Computed values

Calculations on the lanthanum gold nitride La4Au2N (space group I4/mmm, no. 139) with r2SCAN yield a field gradient Vzz (N) of 2.16 ×10²¹ V/m², a field gradient's asymmetry (N) of 0.00, a quadrupole coupling size (N) of 1.07 MHz and a highest NQR line (N) of 0.801 MHz.
Calculations on MgRh2Sn intermetallic (space group P4/mmm, no. 123) with r2SCAN yield a field gradient Vzz (Sn) of 4.64 ×10²¹ V/m² and a field gradient's asymmetry (Sn) of 0.00.